mBJ predicts that Zn3SeTe2 (I-4m2) (+1.2% strain applied along the [001] axis) has an electron effective mass of 0.18 electron masses.

PBEsol predicts that Ba3SrTa2O9 (P-3m1) (+1.6% (11-20) biaxial strain) has an electron effective mass of 0.65 electron masses.